Hf2Zr5C7 [R-3m], V(C)[0] (site 3 of 4), 42-atom supercell, elemental reference states by HSE06 (remark: doubtful: it includes the strain energy of another functional's geometry) → formation energy E_f 0.8 eV
Ti3CuAg2S8 [R-3m] by r²SCAN → heat of formation -1.0 eV atom⁻¹
Ca2RuIr3Si4 [P-4m2], Sr(Ca), site fraction 1/8 by PET-MAD-S 1.6 (machine-learned potential) → substitution energy 0.4 eV
Fe2Pt [I4_1/amd], (001) facet, 5.6 Å thick layer by PBEsol → calculated Eg 0.0 eV
FePt2Ni2 [R3m] by EAM (force field) → stiffness matrix element C44 48.96 GPa, Poisson's ratio (Voigt–Reuss–Hill average) 0.370, polycrystalline P-wave velocity 4.093 km s⁻¹, polycrystalline shear wave velocity 1.859 km s⁻¹, Debye temperature ΘD from the average sound velocity 269.9 K
Mo5Cr4 [I4/mmm], V(Mo)[0] (8-fold site), Cr-rich case, periodic cell with 27 atoms by OFR2 (remark: doubtful: it includes the strain energy of another functional's geometry) → formation energy E_f 2.8 eV
RuPt2 [I4/mmm] by HSE06 → density of states N(E) averaged over approximately EF ± 0.2 eV 0.924 states/eV per atom, average band velocity magnitude at EF 5.269 10⁵ m/s
Ir5RhAl6 [Cmmm] by MS0 (remark: doubtful: it includes the strain energy of another functional's geometry) → heat of formation -1.1 eV atom⁻¹
SrAsO3 [C2/m] by HSE06 → calculated Eg 1.5 eV
LaVO4 [I4_1/a], (001) facet, 14.8 Å thick layer by MACE-MPA-0 (machine-learned potential) → surface formation energy 0.7 J m-2
TaNbWRu [F-43m], (110) surface, 9.0 Å film by HSE06 → density of states N(E) averaged over approximately EF ± 0.2 eV 0.584 states/eV per atom
Ba4MgIn [P4/mmm] by r²SCAN+SOC (remark: doubtful) → density of states N(E) averaged over approximately EF ± 0.2 eV 0.768 states/eV per atom
Ge6TeSe5 [Cm] by rev-vdW-DF2 (remark: doubtful: it includes the strain energy of another functional's geometry) → heat of formation -0.3 eV atom⁻¹
MgCd5Se2Te4 [P3m1], Sb(Te) (site 3 of 4), site fraction 1/12 by optB88-vdW (remark: doubtful: the moment doesn't fit the electron count, so bands are partly filled on this k-mesh) → net μ_spin per cell 0.552 μB, maximum atom-resolved spin moment 0.243 μB
Zr3IrGa5 [P-62m], (10-10) surface, 17.2 Å film by r²SCAN → mean NN distance 2.618 Å, film thickness (nucleus to nucleus) 15.96 Å, separation of the closest pair of atoms 2.532 Å
LaAuZn2 [Cmcm], (001) surface, 10.1 Å film by PBEsol → density of states N(E) averaged over approximately EF ± 0.2 eV 0.746 states/eV per atom